cubic CdTlF₃ (Pm-3m); r²SCAN; energy of formation: -2.3 eV/atom
FeI2 (P-3m1); r2SCAN+U+rVV10; energy of formation: -0.4 eV/atom; vs observed: formation enthalpy -24.2 kcal/mol, or -0.35 eV/atom (298 K)
trigonal BiPbLi₇ (P3m1), treated as non-magnetic; r²SCAN; energy of formation: -0.5 eV/atom
hexagonal Au₂Sr (P6/mmm); r²SCAN; energy of formation: -0.8 eV/atom
tetragonal Al₃NaSb₂Se₂ (P-4m2); r2SCAN+rVV10; energy of formation: -0.6 eV/atom
orthorhombic Sc₃PS₂I₂ (Immm); r2SCAN+rVV10; energy of formation: -1.8 eV/atom
cubic Rh₂CoSe₄ (Fd-3m); r²SCAN; energy of formation: -0.5 eV/atom
tetragonal InNaO₂ (I-42d); PBE; energy of formation: -1.5 eV/atom
monoclinic Fe₂CuNaSe₄ (Cm); r²SCAN; energy of formation: -0.6 eV/atom
cubic Ga₂RhLi (Fm-3m); PBE; energy of formation: -0.5 eV/atom
trigonal CoF₂ (P-3m1); r²SCAN; energy of formation: -2.2 eV/atom; vs observed: CoF2 (P42/mnm): formation enthalpy -692 kJ/mol (single crystal, 298 K)
Mg2Ir5Pt5Zn8 (P4/mmm); r²SCAN; energy of formation: -0.5 eV/atom
orthorhombic Cu₂BaO₂ (Cmcm); r²SCAN; energy of formation: -1.5 eV/atom
orthorhombic Ti₂CaO₅ (Cmcm); r²SCAN; energy of formation: -3.3 eV/atom
cubic Pd₆Y₂B (Fm-3m); r²SCAN; energy of formation: -0.8 eV/atom
trigonal Sr₂NBr (P-3m1); r2SCAN+rVV10; energy of formation: -1.5 eV/atom
monoclinic WHg₂O₄ (C2/c); r2SCAN+U; energy of formation: -1.4 eV/atom; vs observed: WHg2O4 (phase not stated): formation enthalpy -958 kJ/mol, or -1.42 eV/atom (298 K)
rhombohedral PdNi₃ (R-3m); r²SCAN; energy of formation: 0.0 eV/atom
hexagonal TaKO₂ (P6₃/mmc); HSE06; energy of formation: -2.1 eV/atom
Pb2LuSbO6 (P21/c); r2SCANh; energy of formation: -2.0 eV/atom
trigonal Zr₂NCl₂ (P-3m1); r2SCAN+rVV10; energy of formation: -2.0 eV/atom
orthorhombic PbNaSbTe₃ (Pmn2₁); r2SCAN+rVV10; energy of formation: -0.5 eV/atom
RhCuAl (P4mm); r²SCAN; energy of formation: -0.7 eV/atom
triclinic S₂OF₆C (P1); r2SCAN+D3; energy of formation: -1.5 eV/atom